DFT results

BaO$_3$ (Aea2), at 2.5 GPa
functional: PBE0+SOC
remark: without LO-TO splitting
maximum zone-center phonon frequency (no LO-TO splitting): 978 1/cm